DFT results

We ran LAK on a Ru(0001)/a-Al₂O₃/Ru(0001) sandwich structure (remark: one small model of the interface) and found that its Bader electron transfer from oxide to electrode per interface area is 0.04 per nm². We ran LAK on r²SCAN geometries on a Zn atom (bonded to 4 O at 1.92 to 2.06 Å) (the lower in coupling of 2 such) in amorphous In-Ga-Zn oxide (In:Ga:Zn = 1:3:2) (defect-free, quenched sample 3) (remark: such values missed their lab check; a learned potential made the glass) and found that its ⁶⁷Zn quadrupole coupling constant (C_Q) is 11.6 MHz. We ran r²SCAN + a Boltzmann size-effect model on Mo₂CoB₂ [Immm, orthorhombic] (single-crystalline, (001) top surface, in-plane current with I ⟂ [100], specularity parameter p = 0 at all surfaces) (remark: not checked against measurements; its bulk resistivity comes from a calculation that missed its lab check) and found that its electrical resistivity as a 5 nm thin film at 295 K is 21.7 uOhm cm, its electrical resistivity as a 10 nm thin film at 295 K is 18.7 uOhm cm and its electrical resistivity as a 20 nm thin film at 295 K is 17.2 uOhm cm. When the pre-reaction complex of the gas-phase ligand exchange IrF₆ + AlCl₃ → IrClF₅ + AlCl₂F (2S + 1 = 4) is calculated with r²SCAN-D4//ωB97X-D3(BJ) (remark: not checked against measurements; strong spin-orbit coupling is left out), the H − H(separated reactants) at 298 K is -68.9 kJ mol⁻¹. We ran r²SCAN+rVV10//rev-vdW-DF2 on CH₂CH(a) → C₂H₂(a) + H(a) on the Ru(0001) facet (remark: the same calculation in rev-vdW-DF2 missed its lab check) and found that its transition-state energy relative to the adsorbed reactant is 0.41 eV. When the reaction O-H* + O-AlCl2* → (O)2AlCl* + HCl (later ligand exchange; following O-H* + AlCl3 → O-AlCl2* + HCl; the grafted Al is bonded to one O and one OH of the surface) on α-cristobalite SiO₂(101) with single silanols (one OH per surface Si) at 4.9 per nm² (1.63 nm² surface cell) is calculated with RPBE//r²SCAN+rVV10 (remark: r2SCAN+rVV10 missed its lab check on barriers; a lower path may exist), the activation energy barrier (E_a) is 1.09 eV, the reverse reaction barrier relative to the adsorbed product state is 0.04 eV and the overall energy barrier including desorption (largest rise from any state to a later one) is 1.09 eV. We ran harmonic transition-state theory on RPBE//rev-vdW-DF2 on the elementary step *RhCl(CO)₂ + *SiCl₃ → *Rh(CO)₂ + *SiCl₄ on the Si-terminated RhSi(011) surface (MnP structure, b < a < c) (remark: the path may rise further; only an estimate, as no saddle converged) and found that its log10 of the forward reaction rate per site in s⁻¹ at unit coverages and 200 °C is 9.7, its log10 of the forward reaction rate per site in s⁻¹ at unit coverages and 300 °C is 10.4, its log10 of the forward reaction rate per site in s⁻¹ at unit coverages and 400 °C is 10.8 and its lg(k_rev/s⁻¹) at 300 °C, site-normalised, unit coverages is 9.0. We ran r²SCAN with a full core hole on an O atom (neighbours Ga at 1.82 Å (which has 4 O), Ga at 1.87 Å (4 O), Zn at 2.02 Å (5 O)) in a-InGaZnO (In:Ga:Zn = 1:1:4) (defect-free quenched model 2 in its rearranged, lower-energy state, convolved with a 1 eV broadening function, energy axis calibrated on the observed ZnO peak) (remark: not checked against measurements; a learned potential made the glass) and found that its O K-edge absorption cross section at the 1st of 3 peaks is 1.08 Mb, its absolute height of the 2nd of 3 peaks in the oxygen K-edge absorption spectrum is 0.98 Mb and its O K-edge XANES intensity at the top of peak 3 of 3 (as a cross section) is 0.43 Mb. We ran r2SCAN on a free-standing (110) slab, 2.83 nm thick, of copper dialuminide [I4/mcm, tetragonal] (27 atomic layers, Al termination top and bottom, bulk-truncated d_12(Al–Cu) = 0.77 Å, 300 K, I ∥ [001], site-projected within atomic spheres) and found that its fraction of the ballistic conductance carried by layer 1 from the top (Al) is 1.6 %, its fraction of the ballistic conductance carried by layer 2 from the top (Cu) is 8.6 %, its fraction of the ballistic conductance carried by layer 3 from the top (Al) is 1.8 %, its fraction of the ballistic conductance carried by layer 4 from the top (Al) is 3.3 %, its fraction of the ballistic conductance carried by layer 5 from the top (Al) is 1.9 % and its fraction of the ballistic conductance carried by layer 6 from the top (Cu) is 8.1 %. When the gas-phase dissociative ionization e⁻ + Rh(MeCp) → Rh + MeCp⁺ + 2 e⁻ is calculated with B2GP-PLYP-D3(BJ)//ωB97X-D3(BJ) (remark: not checked against measurements; a ground state's spin is unsure; an atom's spin-orbit lowering may be too small), the thermochemical threshold E_th(0 K) is 11.03 eV. We ran optB88-vdW//r²SCAN+rVV10 on (1-ethyl-1,4-cyclohexadiene)(ethylbenzene)ruthenium adsorbed on a full inhibitor layer of bis(dimethylamino)dimethylsilane (bound by SiMe2(NMe2)2 → SiC4H12N* + C2H6N*; 1.1 per nm²) on bare TiN(100) surface (1.78 nm² supercell) (remark: not checked against measurements; its electronic state is in doubt) and found that its adsorption energy for molecular (undissociated) adsorption, negative if favorable is -0.97 eV. We ran PBEsol on HSE06 geometries on the Ga vacancy in gallium phosphide (charge -2, spin 1/2, about C3v symmetry, nucleus: Ga with 4 P at 2.36 to 2.37 Å, 5.93 Å from the atom with the most spin, mean of 3 alike) and found that its ∫(ρ↑ − ρ↓) dV over the atom's Voronoi cell is 0.007 electrons.